Simulation summary

1. In17Li3N18 (Pm, #6): r2SCAN formation energy from the elements -0.13 eV per atom